Computed values

| compound | symmetry | case | functional | remark | result |
|---|---|---|---|---|---|
| K<sub>2</sub>CuAs (0 1 0) | Cmcm | 15.2 Å thick layer | PBE+D3 | doubtful: it includes the strain energy of another functional's geometry | γ<sub>surf</sub> 0.85 J/m2 |
| PbSe | - | (001) film, ~9 Å thick | PBEsol | - | EA 3.83 eV |
| MnCoPtNi | Imma | - | PBEsol | - | V/N 12.0 Å³ per atom |
| Fe<sub>2</sub>Pt<sub>3</sub>Ni<sub>3</sub> | Pmm2 | - | PBEsol | - | average DOS within approximately ±0.4 eV of the Fermi level 0.920 states/eV per atom; spin polarisation near the Fermi level -47.61 %; largest local magnetic moment (spin contribution) 3.026 Bohr magnetons |
| ZrSn<sub>2</sub>S<sub>6</sub> | - | neutral sulfur-site vacancy (next to 2 Sn and 1 Zr) in a sheet, periodic cell with 27 atoms | r2SCAN | doubtful | EA 5.39 eV |
| BeGeAsP | Pm | - | PBE | - | a-axis length 6.541 angstrom; unit-cell parameter b 3.781 angstrom; c lattice constant 6.558 angstrom; density ρ 4.077 g/cc; avg. NN distance r<sub>NN</sub> 2.265 angstrom; average distance between Ge and its 4 nearest neighbours 2.420 angstrom |
| ordered Mg<sub>0.375</sub>Zn<sub>0.625</sub>O | Imm2 | bismuth dopant on a magnesium site (site 2 of 3), 1-in-6 replacement | PBE+D3 | doubtful: it includes the strain energy of another functional's geometry | substitution energy E<sub>sub</sub> 5.15 eV |
| ordered NbS<sub>1.5</sub>Se<sub>0.5</sub> | P3m1 | neutral sulfur antisite on the selenium site (site 1 of 2), periodic cell with 36 atoms | r2SCAN+D3(BJ) | doubtful | average DOS within approximately ±0.4 eV of the Fermi level 0.668 states/eV per atom |
| hR6-CaSi<sub>2</sub> | - | arsenic dopant on a silicon site (site 1 of 2), 1-in-16 replacement | PET-OMAD-S (machine-learned potential) | - | substitution energy E<sub>sub</sub> 0.30 eV |
| InGaP2 | Cm | - | r2SCAN+D3(BJ) | doubtful: it includes the strain energy of another functional's geometry | formation energy from the elements -0.27 eV atom⁻¹ |
| Ti<sub>2</sub>Ga | P6<sub>3</sub>/mmc | zinc dopant on a gallium site, 1-in-12 replacement | r2SCAN+SOC | doubtful: it includes the strain energy of another functional's geometry | substitution energy E<sub>sub</sub> 1.00 eV |
| ordered Ga<sub>0.5</sub>Al<sub>0.5</sub>As (11-20) | R3m | 6.0 Å thick layer | HSE06 | - | VBM depth below vacuum 5.64 eV |
| CdGeSe2 | R3m | sheet, 4 layers | rev-vdW-DF2 | - | avg. NN distance r<sub>NN</sub> 2.606 angstrom; z<sub>max</sub> − z<sub>min</sub> of the atomic positions 28.28 angstrom; average spacing between adjacent layers 7.783 angstrom |
| La<sub>6</sub>In<sub>2</sub>CO | P4/mmm | nitrogen dopant on an oxygen site, 1-in-4 replacement | PBE | - | substitution energy E<sub>sub</sub> 2.80 eV |
| ordered Zr<sub>0.5</sub>Ti<sub>0.5</sub>Si<sub>2</sub> | Amm2 | neutral silicon-site vacancy (site 4 of 4), 30-atom simulation cell, with respect to the elemental phases | MACE-MPA-0 (machine-learned potential) | - | E<sub>f</sub> 1.84 eV |
| ordered WS<sub>1.5</sub>Se<sub>0.5</sub> | Pmc2<sub>1</sub> | sheet, 1-layer | rev-vdW-DF2 | doubtful | VBM depth below vacuum 5.93 eV |